DFT (r2SCAN) gives La4CoCu2 (space group C2/m) a bulk modulus of 40 GPa. r²SCAN+rVV10 gives Ca2In2S5 (space group P-3m1) a bulk modulus of 43 GPa.